Calculated properties

La4BiSbS4 (space group P4/mmm, no. 123); HSE06; calculated band gap: 0.00 eV
CrPt (space group Pmma, no. 51); LDA (remark: not the ground state; doubtful; without LO-TO splitting); highest phonon wavenumber at q = 0 (without LO–TO splitting): 273 cm⁻¹